Computed values

[PW91] ordered Si0.5Ge0.5C7 in Imm2, #44 (remark: doubtful: it includes the strain energy of another functional's geometry): energy relative to the composition-weighted average of SiC7 and GeC7 in their Amm2 forms = 2.006 meV atom⁻¹